crystal & symmetry & case & functional & result \\
\hline
RuNiGe4 & #140 & substitutional Ga impurity at the Ge site (GaGe), 3.12% Ga doping & HSE & near-Fermi-level density of states (DOS, window half-width ≈ 0.4 eV) 0.309 states/eV per atom \\
ZrS2 & - & substitutional Se impurity at the S site (SeS) in a sheet, 2.08% Se doping & optB86b-vdW & EA 5.4 eV \\